DFT results

| Compound | Symmetry | System | Method | K0 [GPa] |
|---|---|---|---|---|
| LiYBiSb | P4/nmm, tetragonal | treated as non-magnetic | r2SCAN | 50 |